Crystal & Space group & Case & Theory & Remark & Energy of formation [eV] \\
\hline
AlAsSe3 & C2/m & neutral Al vacancy, 30-atom cell, from the pure elements & vdW-DF-C09 & doubtful: it includes the strain energy of another functional's geometry & 3.24 \\